When the step Ru(acac)3* → Ru(CH3C(O)CHC(CH2)O)(acac)2* + H* on the (0001) face of ruthenium precovered by 5.0 CH3 adsorbates per nm² (1.59 nm² cell, acac: acetylacetonate) is calculated with rev-vdW-DF2, the dTS(C-H), breaking bond is 1.50 Å, the ν_imag of the transition state (magnitude, slab frozen) is 927 cm-1, the Bader charge on the adsorbate in the transition state (net) is -1.20 e and the ZPE correction to the forward barrier is -0.14 eV. When the reaction MoH2Cp2* → MoH2(cyclo[CCHCHCHCH])(Cp)* + H* on Si-terminated tetragonal MoSi2(112) precovered with 4.8 I per nm² (periodic surface cell of 1.65 square nanometres) is calculated with rev-vdW-DF2 (remark: the surface itself rearranges; the layer rearranges into a higher form than its reference, and a lower one may exist), the dTS(C-H), breaking bond is 1.33 Å, the ν_imag of the transition state (magnitude, slab frozen) is 463 cm-1, the Bader charge on the adsorbate in the transition state (net) is 0.20 e and the ZPE correction to the forward barrier is -0.15 eV. We ran rev-vdW-DF2 on the CH2CH* → C2H2* + H* step on the (001) face of Al/Cu-terminated η2-CuAl, indexed with b < c < a and found that its dTS(C-H), breaking bond is 1.55 Å, its ν_imag of the transition state (magnitude, slab frozen) is 1044 cm-1, its Bader charge on the adsorbate in the transition state (net) is -1.76 e and its ZPE correction to the forward barrier is -0.17 eV. We ran rev-vdW-DF2 on HCOOH* → COOH* + H* on Mo(110) precovered with 2.9 (CH3)3CN/nm² (periodic surface cell of 1.75 square nanometres) and found that its dTS(C-H), breaking bond is 1.36 Å, its ν_imag of the transition state (magnitude, slab frozen) is 215 cm-1, its Bader charge on the adsorbate in the transition state (net) is -0.99 e and its ZPE correction to the forward barrier is -0.12 eV. We ran rev-vdW-DF2 on HCOOH* → COOH* + H* on Ir(111) precovered with 2.9 PF3/nm² (periodic surface cell of 1.03 square nanometres) and found that its dTS(C-H), breaking bond is 1.19 Å, its ν_imag of the transition state (magnitude, slab frozen) is 353 cm-1, its Bader charge on the adsorbate in the transition state (net) is -0.20 e and its ZPE correction to the forward barrier is -0.08 eV. When the reaction CH3C(O)O* + O* → CH2C(O)O* + OH* on the Pt(111) surface is calculated with rev-vdW-DF2, the dTS(C-H), breaking bond is 1.53 Å, the H–O distance in the transition state, forming bond is 1.14 Å, the ν_imag of the transition state (magnitude, slab frozen) is 982 cm-1, the Bader charge on the adsorbate in the transition state (net) is -1.08 e and the ZPE correction to the forward barrier is -0.17 eV. We ran rev-vdW-DF2 on Rh(hfac)(CO)2* → Rh(CF3C(O)CC(CF3)O)(CO)2* + H* on Rh(111) with 11.4 Al atoms nm⁻² preadsorbed (1.57 nm² cell, hfac: hexafluoroacetylacetonate) (remark: the layer has a lower arrangement that the search missed; the surface itself rearranges; the layer rearranges into a higher form than its reference, and a lower one may exist; the search may have missed a lower arrangement of the layer) and found that its dTS(C-H), breaking bond is 1.85 Å, its ν_imag of the transition state (magnitude, slab frozen) is 950 cm-1, its Bader charge on the adsorbate in the transition state (net) is -5.50 e and its ZPE correction to the forward barrier is -0.27 eV. We ran rev-vdW-DF2 on dissociation of adsorbed C2H4 into CH2CH* and H* on Al-terminated NiAl(100) and found that its dTS(C-H), breaking bond is 1.89 Å, its ν_imag of the transition state (magnitude, slab frozen) is 715 cm-1, its Bader charge on the adsorbate in the transition state (net) is -1.64 e and its ZPE correction to the forward barrier is -0.18 eV.